{"compound": "rhombohedral La2NiTiO6", "space_group": "R-3", "system": "Li_i^{0} defect, 30 atoms per supercell", "method": "r2SCAN", "remark": "not the ground state", "largest displacement of a host atom [Å]": 0.645}
{"compound": "tetragonal Ti2TaNbC4", "space_group": "P4mm", "method": "r2SCAN", "a [Å]": 3.119, "unit-cell parameter c [Å]": 8.807, "density ρ [g/cc]": 8.092, "average nearest-neighbour interatomic distance [Å]": 2.148, "shortest nearest-neighbor distance [Å]": 2.108}
{"compound": "trigonal W3MoS7Te", "space_group": "P3m1", "system": "As_S defect (site 2 of 7), 1 of 28 replaced", "method": "rVV10", "calculated ε(lowest unoccupied) − ε(highest occupied) [eV]": 0.000}
{"compound": "CsRbCaCl4", "system": "(100) film, about 8 Å thick, with Sr for the outermost Ca", "method": "r2SCAN", "calculated bandgap energy [eV]": 5.36}
{"compound": "SrTaNO2", "space_group": "Ima2", "method": "PBEsol", "median optical transition energy [eV]": 4.726}
{"compound": "monoclinic CuAl11(100) slab", "space_group": "C2/m", "system": "14.5 Å thin film", "method": "r2SCAN", "DOS within ~0.2 eV of E_F [states/eV per atom]": 0.421}
{"compound": "monoclinic In2GaPAs2", "space_group": "Pm", "system": "S_As defect (site 4 of 4), 1 of 8 replaced", "method": "LDA", "calculated ε(lowest unoccupied) − ε(highest occupied) [eV]": 0.000}
{"compound": "tetragonal AgVF6", "space_group": "P42/mcm", "system": "Va_F^{0} defect (site 2 of 2), 32 atoms per supercell", "method": "PBEsol", "remark": "doubtful", "M_tot per cell [μB]": 0.370, "maximum local spin moment [μB]": 0.479}